A N-on-B substitution (N_B) in AlB2-type TiB2 (sublattice concentration 1/16) was studied in rev-vdW-DF2, where its near-Fermi-level density of states (DOS, window half-width ≈ 0.4 eV) equals 0.266 states/eV per atom.